DFT results

crystal  system  method  remark  F 1s binding energy (referenced to the vacuum level of the adsorbate-free surface, calibrated to one measured line) [eV]
clean monoclinic HfO2(001) surface  F atom (in C4F4; bonded to C; F-C 1.30 Å) of reacted hexafluorobutadiene (split into C4F4 (on Hf and O) and 2 × F (on Hf)), θ = 0.95 nm⁻²  HSE06 ΔSCF on r²SCAN+rVV10 geometries  its lab check passed, but had no case like this; the surface is metastable, as it has a lower form; other products may be lower  694.12